{"formula": "Y₅Ir₄Ge₁₀", "sg": "P4/mbm", "case": "(001)-oriented surface", "xc": "r²SCAN", "surface formation energy [J m-2]": 1.49}